Task: estimate the ωB97M-V/SMD//B3LYP-D4 with no outer waters result for aqueous [Sr(SO4)(OH)(H2O)5]⁻ (capped trigonal prismatic, singlet, ligand bound by 1 sulfuryl O; ligand, in any protonation state: sulfate).
Answer: Sr partial atomic charge (IAO) 1.79 e, IAO charge on the SO4 ligand -1.76 e, mean IAO partial charge on the H₂O ligands -0.04 e, intrinsic atomic orbital (IAO) charge of the hydroxo ligand -0.82 e and maximum hydrogen IAO charge 0.427 e